compound & case & functional & remark & energy to remove a neutral HfF₂ fragment to infinity without any relaxation [eV] \\
\hline
amorphous HfO₂ with 6.7 OH per nm², then with OH replaced by F at 3.3 per nm² & recoil ejection of HfF2 from the surface, kick along the outward normal to the group HfF2 as a whole with ligands that it shared with its neighbours, which has 4 Hf-O and 1 F-Hf bonds to the surface and whose Hf lies 1.91 Å below the highest atom, 1.19 nm² cell at 0 K & DFT-r2SCAN & not checked against measurements; a learned potential made the glass & 16.77 \\